At the rev-vdW-DF2//r²SCAN+rVV10 level, HfCl4 adsorbed on a full inhibitor layer of acetic acid (bound by AcOH → C2H3O2* + ½ H2; 7.6 per nm²), less one molecule per cell, on clean (0001) facet of Ru (A = 1.57 nm² per cell) (remark: not checked against measurements; the inhibitors move aside, over an unknown barrier) shows an adsorption energy for molecular (undissociated) adsorption, negative if favourable of -0.82 eV. At the rev-vdW-DF2//r²SCAN+rVV10 level, MoO2Cl2 adsorbed on a full inhibitor layer of butyltrihydroxysilane (bound by Si(nBu)(OH)3 + OH* → SiC4H11O3* + H2O; 3.6 per nm²) on a-Al$_2$O$_3$ with a surface OH coverage of 7.2 per nm² (A = 1.11 nm² per cell) (remark: not checked against measurements; includes a rearrangement of the surface; one patch of a glass that a learned potential made; the slab has a lower form) shows an adsorption energy for molecular (undissociated) adsorption, negative if favourable of -0.43 eV. At the r²SCAN+rVV10 level, bis(tert-butylimido)bis(dimethylamido)molybdenum adsorbed on a full inhibitor layer of acetic acid (bound by AcOH → C2H3O* + O* + ½ H2; 3.9 per nm²), less one molecule per cell, on clean (110) facet of Mo (A = 1.54 nm² per cell) (remark: not checked against measurements) shows an adsorption energy for molecular (undissociated) adsorption, negative if favourable of -1.29 eV. At the r²SCAN+rVV10 level, tetrakis(dimethylamido)hafnium adsorbed on a full inhibitor layer of bis(dimethylamino)dimethylsilane (bound by SiMe2(NMe2)2 → SiC4H12N* + C2H6N*; 1.1 per nm²) on clean TiN(100) (A = 1.78 nm² per cell) (remark: not checked against measurements) shows an adsorption energy for molecular (undissociated) adsorption, negative if favourable of -0.86 eV. According to optB88-vdW//r²SCAN+rVV10, WCl5 adsorbed on a full inhibitor layer of acetylacetone (enol) (bound by Hacac + NH2* → C5H7O2* + NH3; 3.4 per nm²) on non-crystalline Si$_3$N$_4$ with 4.3 surface NH$_2$ and 4.3 surface NH per square nanometer (A = 1.16 nm² per cell) (remark: not checked against measurements; one patch of a glass that a learned potential made; the slab has a lower form) has an adsorption energy for molecular (undissociated) adsorption, negative if favourable of -1.75 eV. At the HSE06-D3(BJ)//r²SCAN+rVV10 level, (cyclopentadienyl)tris(dimethylamido)hafnium adsorbed on a full inhibitor layer of pivalic acid (bound by tBuCOOH + OH* → C5H9O2* + H2O; 2.8 per nm²), less one molecule per cell, on a-SiO$_2$ with a surface OH coverage of 4.1 per nm² (A = 1.45 nm² per cell) (remark: not checked against measurements; one patch of a glass that a learned potential made; the slab has a lower form) shows an adsorption energy for molecular (undissociated) adsorption, negative if favourable of -1.07 eV. At the r²SCAN+rVV10 level, tricarbonyl(trimethylenemethane)ruthenium adsorbed on a full inhibitor layer of butanethiol (bound by BuSH → C4H9* + S* + ½ H2; 2.7 per nm²) on clean (110) facet of W (A = 1.48 nm² per cell) (remark: not checked against measurements) shows an adsorption energy for molecular (undissociated) adsorption, negative if favourable of -0.60 eV. At the optB88-vdW//r²SCAN+rVV10 level, bis(ethylcyclopentadienyl)ruthenium adsorbed on a full inhibitor layer of (dimethylamino)trimethylsilane (bound by SiMe3(NMe2) + H* → SiC3H9* + C2H7N; 3.4 per nm²) on a-TiO$_2$ with a surface OH coverage of 4.1 per nm² (A = 1.46 nm² per cell) (remark: not checked against measurements; one patch of a glass that a learned potential made) shows an adsorption energy for molecular (undissociated) adsorption, negative if favourable of -0.97 eV. At the rev-vdW-DF2//r²SCAN+rVV10 level, bis(cyclopentadienyl)cobalt adsorbed on a full inhibitor layer of acetic acid (bound by AcOH → C2H3O2* + ½ H2; 6.7 per nm²) on clean (111) facet of Cu (A = 1.48 nm² per cell) (remark: not checked against measurements) shows an adsorption energy for molecular (undissociated) adsorption, negative if favourable of -0.44 eV. According to r²SCAN+rVV10, MoO2Cl2 adsorbed on clean CoSi$_2$(111) surface with Si-Co-Si trilayer termination (A = 1.10 nm² per cell) (remark: not checked against measurements; the adsorbed molecule has a nearly broken bond) has an adsorption energy for molecular (undissociated) adsorption, negative if favourable of -3.43 eV. At the optB88-vdW//r²SCAN+rVV10 level, methoxytrimethylsilane adsorbed on a-HfO$_2$ with a surface OH coverage of 6.7 per nm² (A = 1.19 nm² per cell) (remark: not checked against measurements; one patch of a glass that a learned potential made) shows an adsorption energy for molecular (undissociated) adsorption, negative if favourable of -1.32 eV. At the rev-vdW-DF2//r²SCAN+rVV10 level, bis(tert-butylimido)bis(dimethylamido)molybdenum adsorbed on a-Ta$_2$O$_5$ with a surface OH coverage of 4.7 per nm² (A = 1.27 nm² per cell) (remark: not checked against measurements; a lower, reacted state exists; crowded by its periodic images; one patch of a glass that a learned potential made; the slab has a lower form) shows an adsorption energy for molecular (undissociated) adsorption, negative if favourable of -1.61 eV. According to rev-vdW-DF2//r²SCAN+rVV10, pyridine adsorbed on Cu$_2$O(100) with 5.6×10¹⁴ cm⁻² bridging OH (copper native oxide model) (A = 1.43 nm² per cell) (remark: not checked against measurements) has an adsorption energy for molecular (undissociated) adsorption, negative if favourable of -0.65 eV.